Calculated properties

At the r2SCAN+rVV10 level, the etch step (*O)(*Si)(*SiH)SiF + HF(g) + H2O(g) → (*O)(*SiH)SiF2 + *SiH + H2O(g) (HF breaking the Si-Si back bond, with H2O as the proton's relay; O inserted in one of its back bonds) on H-terminated Si(100)-(2×1) (one H per dimer atom) (periodic slab with a lateral area of 1.18 nm²) shows a Δμ per cell along the outward normal (final minus initial surface, any gaseous product removed) of -0.06 e Å.